AsBiCa2In (P21/m, no. 11)
functional: r2SCAN+rVV10
lightness (L*): 72
a* (CIELAB colour): 5
b*: 6
chroma C*: 8

Cu2Pd3Rh (P4/mmm, no. 123)
functional: r²SCAN
bulk resistivity times mean free path along the axis where the product is largest: 13.7 ×10⁻¹⁶ Ω m²
charge-current spin polarization Pj: 26 %

Mo2TaV6 (C2/m, no. 12)
functional: r²SCAN
remark: metallic, and in good metals electrons carry most of the heat
K/μ: 3.76
longitudinal elastic wave velocity (vl): 5.53 km/s
shear wave velocity: 2.45 km/s
average sound velocity: 2.76 km/s
Debye characteristic temperature: 339 K
minimum lattice thermal conductivity κ_min: 0.98 W/m·K

Pb2IrF8 (C2/m), 193Ir Mössbauer spectrum
functional: r²SCAN
isomer shift at Ir nuclei with respect to a metallic Ir absorber: -1.79 mm/s

SrMo6Te8 (R-3)
functional: HSE
calculated VBM–CBM gap: 0.00 eV

Hf3C2N (P-3m1)
functional: r²SCAN
plasma frequency ωp: 5.49 eV
vF,rms: 9.86 ×10⁵ m/s
bulk resistivity × electron mean free path: 16.2 ×10⁻¹⁶ Ω m²
min. plasma freq.: 4.27 eV
highest plasma frequency ωp in any direction: 6.00 eV
ρλ along the most favorable axis: 13.5 ×10⁻¹⁶ Ω m²

GaSnSrZn2 (I4mm, no. 107)
functional: r²SCAN
avg. Im ε_inter for λ from 800 to 2500 nm: 19

V2Mo (I4/mmm)
functional: r²SCAN
reflectivity (450 nm): 57 %
reflectivity (550 nm): 60 %
reflectivity (633 nm): 60 %
reflectivity (650 nm): 61 %

Li2SrYF8 (I-4)
functional: r²SCAN
magnetisation μ0M: 0.075 T
spin polarization ratio at the Fermi level: -100 %

F2Fr3I (Immm, no. 71)
functional: r2SCAN with spin–orbit coupling
SOC-induced valence-band spin splitting: 0.00 meV
k-linear spin-splitting coefficient of the valence band: 0.00 eV Å
conduction band spin-splitting energy: 0.00 meV
spin-splitting strength α in the conduction band: 0.00 eV Å

GeTe2Y3 (P-3m1, no. 164)
functional: r2SCAN+rVV10
volume per atom: 27.9 Å³ per atom

Sc4ZrZn5 (P4/mmm)
functional: r²SCAN
formation energy from the elements: -0.39 eV per atom